First-principles data

Crystal; Case; Theory; Remark; Result
InMe3 adsorbed on GaN(10-10), with one NH2 on each top Ga and one H on each top N; not dissociated, surface concentration 1.01E14 cm-2; rev-vdW-DF2//r2SCAN+rVV10; not checked against measurements; adsorption energy, defined as E(adsorbate/surface) − E(surface) − E(free adsorbate) -0.88 eV
monoclinic HfO2; pair made of Hf-site Nb and interstitial N, charge -1, spin 1/2, about C1 symmetry, nucleus: Hf with 7 O at 2.02 to 2.28 Å, 3.28 Å from the atom with the most spin; DD-PBE0 on HSE06 geometries; "hardly checked against measurements for such a metal; this charge is never the stable one; the isotropic part lacks core polarization"; "Hf-177 isotropic HFCC 7.16 MHz; ¹⁷⁷Hf dipolar HFC A_dip (A∥ = A_iso + 2A_dip) 0.25 MHz"
a-InGaZnO (In:Ga:Zn = 1:1:4); "Zn atom (bonded to 4 O; 3.16 Å from the defect) at interstitial H (charge +1; as a hydroxyl; nearest metals Zn at 2.4 Å, Zn at 2.4 Å, Zn at 2.5 Å, Zn at 2.7 Å and In at 2.7 Å)"; r2SCAN meta-GGA; "such values missed their lab check; a learned potential made the glass"; "⁶⁷Zn C_Q -25.3 MHz; EFG asymmetry parameter η 0.70"
a-GaZnO (Ga:Zn = 5:1); O atom (bonded to 3 Ga at 1.91 to 2.05 Å), quenched structure 4, no defects; r2SCAN with semicore states; "such values missed their lab check; a learned potential made the glass"; C_Q(¹⁷O) 4.53 MHz